Calculated properties

| Formula | System | Method | Remark | Lowest segregation energy relative to an interstitial site in bulk TiSi$_2$ (negative = favored) [eV] |
|---|---|---|---|---|
| interstitial C at the coincidence interface of C54 TiSi2(001) with N-terminated wurtzite AlN(000-1) | one solute atom per 0.79 nm², matched at 4:9 surface cells, rotated by 0.1°, AlN strained by 2.5% and 1.9%, with a the shortest axis and c the longest | DFT-PBEsol | not checked against measurements; an idealized interface, with no sites tried inside the AlN | -2.16 |